First-principles data

α-cristobalite SiO2(101) with 4.9 single silanols per nm², N atom (in C9H17N2O3Zr; bonded to 2 C and Zr; accepting an H bond from O; one of 2 alike) of the adsorbed product of the step O-Zr(C5H5)(NMe2)2* + O3 → O-Zr(C5H5)(NMe2)(NMeCH2-OOOH)* (earlier: ZrCp(NMe2)3 binds at O-H and loses NMe2 as HNMe2), coverage 0.61 per nm² by PBEsol ΔSCF on r2SCAN+rVV10 geometries (remark: not checked against measurements; the product may have lower forms) => N 1s binding energy shift with respect to N bound to 2 C and one Zr in gas-phase CpZr(NMe2)3 0.74 eV